DFT results

PET-MAD-S 1.6 (machine-learned potential) gives Zn4ZrP2As2 [P4/mmm] a ΔH_f of -0.4 eV per atom.